wurtzite GaN (space group No. 186), Si–vacancy defect pair (Si(Ga)–v(Ga)), q = -1, S = 1/2, approximately C1 symmetry; PBEsol on HSE06 geometries; N↑ − N↓ summed over all Ga atoms 0.01 electrons; N↑ − N↓ summed over all N atoms 0.99 electrons; N↑ − N↓ summed over all Si atoms 0.00 electrons
InGaZnO4 (space group P2/m), vacancy of In, Ga and Zn ordered in rows, charge -1, spin 1, on the In site with 6 O at a mean 2.19 Å, about C2h symmetry; r2SCAN on HSE06 geometries (remark: this charge is never the stable one); N↑ − N↓ summed over all Ga atoms -0.01 electrons; N↑ − N↓ summed over all In atoms -0.02 electrons; N↑ − N↓ summed over all O atoms 1.98 electrons; N↑ − N↓ summed over all Zn atoms 0.05 electrons
ordered Hf0.5Zr0.5O2 (space group No. 7), Ga-on-Hf substitution, polar orthorhombic polymorph, (001) planes occupied alternately by hafnium and zirconium, defect with net charge -2, electron spin 1/2 and symmetry close to C1; PBEsol on HSE06 geometries (remark: this charge is never the stable one); N↑ − N↓ summed over all Ga atoms 0.42 electrons; N↑ − N↓ summed over all Hf atoms 0.05 electrons; N↑ − N↓ summed over all O atoms 0.40 electrons; N↑ − N↓ summed over all Zr atoms 0.13 electrons
3C-GaP, Ga self-interstitial, +2 charge state, S = 1/2, nearly tetrahedral (Td) symmetry; PBEsol on HSE06 geometries; N↑ − N↓ summed over all Ga atoms 0.58 electrons; N↑ − N↓ summed over all P atoms 0.42 electrons
β-Ga2O3 (space group No. 12), Si–vacancy defect pair (Si(Ga)–v(Ga)), spin-1/2 complex with charge -1 and roughly Cs symmetry, on one Ga site with 4 bonds to O averaging 1.84 Å and another with 4 averaging 1.84 Å; HSE06 (remark: this charge is never the stable one); N↑ − N↓ summed over all Ga atoms -0.02 electrons; N↑ − N↓ summed over all O atoms 1.02 electrons; N↑ − N↓ summed over all Si atoms 0.00 electrons
diamond cubic Si (space group No. 227), Ga–vacancy pair (Ga(Si)–v(Si)), charge state -1, S = 1, approximately C_3v symmetry; HSE06; N↑ − N↓ summed over all Ga atoms -0.01 electrons; N↑ − N↓ summed over all Si atoms 2.01 electrons
α-quartz SiO2, Ga-on-Si substitution, q = +1, S = 1, approximate C1 symmetry; r2SCAN on HSE06 geometries (remark: HSE06, which gave the structure, may spread the hole too far); N↑ − N↓ summed over all Ga atoms -0.01 electrons; N↑ − N↓ summed over all O atoms 2.06 electrons; N↑ − N↓ summed over all Si atoms -0.04 electrons